First-principles data

r2SCAN meta-GGA run on orthorhombic Lu₃Ru₂Ge₃ (space group Cmcm) finished: net magnetic moment μ = 0.00 μ_B/atom
r2SCAN meta-GGA run on orthorhombic BaCaGa₄O₈ (space group Imm2), (110) face finished: specific surface energy = 1.43 J/m2
r2SCAN meta-GGA run on rhombohedral Ni₄Ga₃Te (space group R3m), (0001) face, ISPIN = 1 finished: specific surface energy = 0.26 J/m2
r²SCAN0 run on Er8MnAl7O24 (space group P-1) finished: volume = 10.0 Å3/atom
r²SCANh run on rhombohedral Ag₃₂Po(SO₄)₈Te₇ (space group R3) finished: formation energy from the elements = -0.78 eV/atom
r2SCAN meta-GGA run on hexagonal LiFeIr₃Al (space group P6̄) finished: largest site-resolved magnetic moment = 3.24 μB, magnetization = 0.57 T, absolute value of the spin polarization at E_F = 32 %, magnetic energy difference ΔE = E_other − E_FM (lowest-energy other order) = 24 meV per magnetic atom
HSE06 hybrid DFT run on triclinic Ca₃GeSi₂O₉ (space group P1̄) finished: calculated E_g^dir = 6.41 eV
r2SCAN meta-GGA run on monoclinic Hf₃GeNbO₆(AsO₄)₃ (space group Cm), neutral vacancy on the O sublattice finished: M_tot(with vacancy) − M_tot(pristine) = 0.00 μB
r²SCAN+rVV10 run on rhombohedral K₂Ba₂O₃ (space group R3̄m) finished: net magnetic moment μ = 0.00 μ_B/atom
r²SCAN+rVV10 run on PbZn(BO3)2 (space group P2/c) finished: formation energy from the elements = -1.94 eV/atom
HSE06 hybrid DFT run on rhombohedral MgCdZn₂Se₄ (space group R3m) finished: calculated E_g^dir = 2.03 eV, bandgap calculated with spin–orbit coupling (SOC) = 1.89 eV
r2SCAN meta-GGA run on rhombohedral ThNiCu₂ (space group R3̄m) finished: volume = 15.9 Å3/atom
HSE06 hybrid DFT run on rhombohedral La₇BiO₁₂ (space group R3̄) finished: calculated band gap E_g = 4.11 eV
r²SCAN+rVV10 run on zircon-type holmium orthoarsenate finished: electron effective mass = 0.46 m_0
r²SCAN+rVV10 run on tetragonal SrZrSb (space group I4/mmm) finished: incompressibility = 52 GPa
r2SCAN meta-GGA run on monoclinic Fe₆RhPd₃ (space group C2/m) finished: incompressibility = 179 GPa
r2SCAN meta-GGA run on LiLaPd6B (space group F-43m) finished: net magnetic moment μ = 0.00 μ_B/atom
r2SCAN meta-GGA run on orthorhombic SnGe₂Si (space group Cmcm) finished: volume = 24.9 Å3/atom
r2SCAN meta-GGA run on orthorhombic Ba₅Sc₆O₁₄ (space group Cmc2₁) finished: formation energy from the elements = -3.36 eV/atom
r²SCAN+rVV10 run on triclinic Bi₂₃MoAs₈Te₂₄ (space group P1) finished: largest site-resolved magnetic moment = 2.03 μB, magnetization = 0.02 T, magnetic energy difference ΔE = E_other − E_FM (lowest-energy other order) = 2 meV per magnetic atom
r2SCAN meta-GGA run on monoclinic ZnBeSi₂N₄ (space group P2₁) finished: net magnetic moment μ = 0.00 μ_B/atom
HSE06 hybrid DFT run on Ag2CrS2F (space group P-3m1) finished: calculated band gap E_g = 1.58 eV
r²SCAN+U run on triclinic CuMg₆Ni₁₁O₁₈ (space group P1̄), (101) face finished: specific surface energy = 1.53 J/m2
r²SCAN+rVV10 run on tetragonal Zn₂NiAl₄Ge₄S₁₂ (space group I4̄2m) finished: volume = 22.7 Å3/atom